{"compound": "CuSn2As3", "space_group": "Cc", "method": "PET-MAD-S 1.6 (machine-learned potential)", "bulk modulus B_0 [GPa]": 59}